DFT results

rhombohedral AlRh3La2 (R-3m, rhombohedral) by MACE-MPA-0 (machine-learned potential) -> elastic tensor component C44 22.58 GPa, νH 0.346, longitudinal wave velocity of the polycrystalline aggregate 4.304 km s⁻¹, isotropic aggregate VS 2.087 km s⁻¹, Debye temperature derived from elastic moduli 259.4 K